## ZrPtSi (P4/nmm)
DFT (PBEsol) results
mean density of states in a window of roughly ±0.4 eV centred on EF: 0.657 states/eV per atom
energy relative to the F-43m ordering: 546.3 meV atom⁻¹